ordered In0.25Al0.75As0.375Sb0.625 (No. 160), neutral aluminum vacancy (VAl) (site 4 of 6), supercell of 48 atoms by DFT (LDA) => calculated gap between filled and empty levels 0.000 eV
Al4N3P (Cmc21), neutral H interstitial, 48-atom cell by ωB97X => calculated gap between filled and empty levels 5.475 eV, net spin moment of the cell 1 μB, largest spin moment on one atom 0.246 μB
half-Heusler ScNiBi (No. 216) by DFT-PBEsol => calculated gap between filled and empty levels 0.185 eV
ordered Sn0.25Ge0.125Si0.625 (No. 156), neutral interstitial silicon (Si(i)), supercell of 64 atoms by hybrid DFT (HSE06) => calculated gap between filled and empty levels 0.033 eV
Hg6ZnSe3Te4 (No. 8) by hybrid DFT (HSE06) => calculated gap between filled and empty levels 0.000 eV
HfTi2GeO8 (No. 8), bismuth incorporated on the titanium sublattice (BiTi) (5-fold site), 1 of 6 replaced by DD-r2SCANH => calculated gap between filled and empty levels 1.923 eV, net spin moment of the cell 1 μB, largest spin moment on one atom 0.239 μB
CsGaH4 (No. 62), tin incorporated on the gallium sublattice (SnGa), 25% Sn-doped by PBEsol+D3(BJ) => calculated gap between filled and empty levels 0.000 eV
SnGe9Si2 (No. 8), neutral germanium vacancy (VGe) (site 5 of 9), supercell of 36 atoms by DFT-PBEsol => calculated gap between filled and empty levels 0.000 eV
tetragonal Cu2CdGeSe4, bismuth incorporated on the selenium sublattice (BiSe), 1 of 16 replaced by hybrid DFT (HSE06) => calculated gap between filled and empty levels 0.000 eV
CaGeO3 wollastonite (P-1), Au substituting for Ge (site 2 of 3), 1 in 6 by GW (G0W0@r2SCAN) => calculated gap between filled and empty levels 2.141 eV
ordered Ba0.5Ca0.5AuAs (No. 164), neutral calcium-on-barium antisite defect (CaBa), supercell of 24 atoms by HISS+SOC => calculated gap between filled and empty levels 0.000 eV
HfSe3 (No. 11), sodium incorporated on the hafnium sublattice (NaHf), 12.5% Na-doped by r2SCAN+rVV10 => calculated gap between filled and empty levels 0.000 eV